First-principles data

compound	system	functional	remark	result
clean W(110) surface	reaction ZrCp(NMe2)3 → Zr(C5H5)(NMe2)2* + NMe2* (ZrCp(NMe2)3 = (cyclopentadienyl)tris(dimethylamido)zirconium) at a full inhibitor layer of (dimethylamino)trimethylsilane (bound by SiMe3(NMe2) → SiC5H14N* + ½ H2; 2.0 per nm²), 10 Pa gas pressure, 1.48 nm² cell	transition-state theory on r2SCAN+rVV10	not checked against measurements; an unconfirmed saddle; the inhibitors move aside, over an unknown barrier; with estimated vibrations	log10 A (s⁻¹), reaction from the adsorbed state, 250 °C 8.5; log10 of the rate constant from the adsorbed state in s⁻¹ at 250 °C -17.0
amorphous SiO2 with 4.1 OH per nm²	dicarbonyl(cyclopentadienyl)cobalt adsorbed on a full inhibitor layer of acetic acid (bound by AcOH + OH* → C2H3O2* + H2O; 3.4 per nm²), 1.45 nm² cell	optB88-vdW//r2SCAN+rVV10	not checked against measurements; one patch of a glass that a learned potential made; the slab has a lower form	E_ads of the molecule (negative = bound) -0.82 eV
amorphous HfO2 surface with an OH density of 6.7 nm⁻²	reaction O-H* + HfCl4 → O-HfCl3* + HCl at a full inhibitor layer of dichlorodimethylsilane (bound by SiMe2Cl2 + H* → SiC2H6Cl* + HCl; 3.3 per nm²), 1.19 nm² supercell	rev-vdW-DF2//r2SCAN+rVV10	not checked against measurements; one patch of a glass that a learned potential made	transition-state energy relative to the separated reactants 1.51 eV; activation energy E_a referenced to the adsorbed state 2.07 eV; transition-state destabilization by the inhibitor (positive if raised), inhibited minus uninhibited surface at their respective best sites 2.82 eV; reaction energy to the adsorbed products, relative to the separated reactants 0.23 eV; ΔE_rxn (separated reactants → separated products) 0.48 eV
OH-terminated a-WO3 (4.1 OH/nm²) as a model for tungsten native oxide	reaction [C4H9O3P]H* + HfCl4 → [C4H9O3P]HfCl3* + HCl at a full inhibitor layer of butylphosphonic acid (bound by BuPO3H2 + OH* → PC4H10O3* + H2O; 1.4 per nm²), 10 Pa gas pressure, 1.46 nm² cell	transition-state theory on ωB97M-V//r2SCAN+rVV10	not checked against measurements; an unconfirmed saddle; one patch of a glass that a learned potential made; with estimated vibrations	Arrhenius parameter E_a for the rate constant from the adsorbed state at 250 °C 0.51 eV; log10 of the rate constant from the adsorbed state in s⁻¹ at 250 °C 8.1; log10 of the probability of reaction per gas-surface collision at 250 °C 0.0
OH/4H-SiC(0001) (one OH on every first-layer Si)	reaction O-H* + Ru(PhEt)(Et-chd) → O-Ru(Et-chd)(PhEt·H)* (Ru(PhEt)(Et-chd) = (1-ethyl-1,4-cyclohexadiene)(ethylbenzene)ruthenium), 0.98 nm² supercell	rev-vdW-DF2//r2SCAN+rVV10	not checked against measurements; on the hexagonally stacked one of this polytype's two terraces	reaction energy to the adsorbed products, relative to the separated reactants 0.91 eV
clean, unfunctionalized surface of amorphous Al2O3	reaction Ru(dmbd)(CO)3 → Ru(dmbd)(CO)2* + CO (Ru(dmbd)(CO)3 = tricarbonyl(2,3-dimethylbutadiene)ruthenium), 1.11 nm² supercell	r2SCAN+rVV10	one patch of a glass that a learned potential made	energy of desorption of the volatile product 0.38 eV
clean Ir(111) surface	HfCl4 adsorbed on a full inhibitor layer of aniline (bound by aniline → aniline*; 1.3 per nm²), 1.59 nm² supercell	r2SCAN+rVV10	-	closest Cl···Ir contact, Cl of the molecule to Ir of the surface 2.49 Å; closest Hf···Ir contact, Hf of the molecule to Ir of the surface 2.72 Å; z(Hf, precursor) − z(top heavy atom, undisturbed layer) 0.2 Å; sum of the Bader net atomic charges over the adsorbed molecule -0.28 e
clean Rh(111) surface	(dimethylamino)trimethylsilane adsorbed, 10 Pa gas pressure, 0.99 nm² cell	transition-state theory on rev-vdW-DF2//r2SCAN+rVV10	this method missed its lab check on desorption; its electronic state is in doubt; r2SCAN+rVV10's magnetism here may be an artefact	log10 of the equilibrium site occupancy (fraction of sites) by the intact molecule at 250 °C, neglecting reactions -3.6
Ru(0001) surface covered by disordered RuO2 with 3.8 OH/nm² (Ru native-oxide model)	reaction C2H3O2* → C2H3O* + O* at a full inhibitor layer of acetic acid (bound by AcOH + OH* → C2H3O2* + H2O; 3.8 per nm²), 1.57 nm² supercell	optB88-vdW//r2SCAN+rVV10	r2SCAN+rVV10 missed its lab check on layers' densities and losses; a lower path may exist; its electronic state is in doubt; one patch of a glass that a learned potential made	energy barrier 2.00 eV
clean Mo(110) surface	MoO2Cl2 adsorbed on a full inhibitor layer of benzoic acid (bound by PhCOOH → C7H5O2* + ½ H2; 2.0 per nm²), 1.54 nm² supercell	transition-state theory on rev-vdW-DF2//r2SCAN+rVV10	not checked against measurements; with estimated vibrations	molecular desorption activation energy from the local Arrhenius slope at 400 °C 1.85 eV; common logarithm of k_des in s⁻¹ for the molecularly adsorbed species leaving intact at 250 °C 0.3; common logarithm of k_des in s⁻¹ for the molecularly adsorbed species leaving intact at 400 °C 4.3; common logarithm of k_des in s⁻¹ for the molecularly adsorbed species leaving intact at 550 °C 6.8
clean Pt(111) surface	H2 adsorbed on a full inhibitor layer of trimethoxy(propyl)silane (bound by Si(nPr)(OMe)3 → SiC6H15O3* + ½ H2; 1.8 per nm²), 10 Pa gas pressure, 1.67 nm² cell	transition-state theory on r2SCAN+rVV10	this method missed its lab check on layers' densities and losses	log10 of the equilibrium site occupancy (fraction of sites) by the intact molecule at 250 °C, neglecting reactions -8.1
bare TiN(100) surface	reaction [C3H5O]* + Ru(tmm)(CO)3 → [C3H5O]Ru(tmm)(CO)2* + CO (Ru(tmm)(CO)3 = tricarbonyl(trimethylenemethane)ruthenium) at a full inhibitor layer of acetone (bound by acetone → C3H5O* + ½ H2; 3.4 per nm²), 10 Pa gas pressure, 1.78 nm² cell	transition-state theory on rev-vdW-DF2//r2SCAN+rVV10	not checked against measurements; a higher saddle may lie on the way; from a constrained structure, not a true saddle; its electronic state is in doubt; the constraint may raise the top; the true top may be higher; with estimated vibrations	log10 of the rate constant from the adsorbed state in s⁻¹ at 250 °C -14.9
Si0.5Ge0.5(100), with OH on each dimer's Si and H on its Ge, on alternate sides of the row	reaction HfCl4 → HfCl3* + Cl* (opening one of the surface's Si-Si bonds), 1.22 nm² cell	r2SCAN+rVV10	one random arrangement of the alloy	d_TS(Hf–Si) of the bond formed in the reaction 2.70 Å; d_TS(Cl–Si) of the bond formed in the reaction 2.24 Å; d_TS(Hf–Cl) of the bond cleaved in the reaction 3.00 Å; Si-Si separation in the transition state, bond broken in the reaction 3.22 Å; lower bound on the saddle-point imaginary frequency 67 cm^-1
2×1-reconstructed Ge(100) with both atoms of each dimer terminated by one H apiece	reaction Ge-H* + MoCl5 → Ge-MoCl4* + HCl, 10 Pa gas pressure, 1.28 nm² cell	transition-state theory on HSE06-D3(BJ)//r2SCAN+rVV10	r2SCAN+rVV10 missed its lab check on sticking probabilities; an electron probably moves on adsorption; its electronic state is in doubt	lg(r_net / s⁻¹) per site, competing pathways excluded, T = 150 °C 4.2; lg(r_net / s⁻¹) per site, competing pathways excluded, T = 250 °C 4.1; lg(r_net / s⁻¹) per site, competing pathways excluded, T = 350 °C 4.1; lg(r_net / s⁻¹) per site, competing pathways excluded, T = 450 °C 3.9
amorphous Si3N4 with 4.3 F and 4.3 NH per nm²	reaction Ru(PhEt)(Et-chd) → Ru(PhEt)* + Et-chd (Ru(PhEt)(Et-chd) = (1-ethyl-1,4-cyclohexadiene)(ethylbenzene)ruthenium), 1.16 nm² cell	r2SCAN+rVV10	not checked against measurements; its edge-sharing tetrahedra may be unusually reactive; one patch of a glass that a learned potential made; the slab has a lower form	reaction energy to the adsorbed products, relative to the separated reactants -0.01 eV; ΔE_rxn (separated reactants → separated products) 0.47 eV; energy of desorption of the volatile product 0.48 eV
clean Cu(111) surface	(tert-butylimido)tris(dimethylamido)tantalum adsorbed on a full inhibitor layer of aniline (bound by aniline → C6H6N* + ½ H2; 5.4 per nm²), 1.48 nm² supercell	r2SCAN+rVV10	not checked against measurements	E_ads of the molecule (negative = bound) -0.69 eV